Simulation summary

compound & symmetry & method & result \\
\hline
cubic Ca-La-Pd-Ag compound CaLaPdAg & F$\bar{4}$3m & r²SCAN & real relative permittivity (n² − k²) at 633 nm -0.11; imaginary permittivity ε″ at 633 nm 15 \\
rhombohedral strontium tin arsenide (Sr$_{14}$Sn$_3$As$_{12}$) & R3 & r²SCAN+rVV10 & band-gap shift per unit pressure 10.4 meV/GPa; computed change in band gap per unit volumetric strain -0.44 eV; computed dE_g^dir/d ln V -0.26 eV; bulk modulus B 42.5 GPa \\
triclinic C$_{18}$H$_{22}$CuN$_4$O$_8$S$_2$ & P$\bar{1}$ & r²SCAN+rVV10 & principal EFG component V$_{zz}$ at the Cu site -2.68 ×10²¹ V/m²; electric field gradient asymmetry η at the copper nucleus 0.53; magnitude of e²qQ/h at the Cu site 14.3 MHz; highest-frequency Cu NQR line 7.46 MHz; principal EFG component V$_{zz}$ at the S site 0.78 ×10²¹ V/m²; electric field gradient asymmetry η at the sulfur nucleus 0.28 \\
trigonal Y$_3$TeI$_7$ & P3m1 & r²SCAN+rVV10 & basal-plane hole effective mass 3.2 m_0; hole effective mass along the c axis 0.55 m_0 \\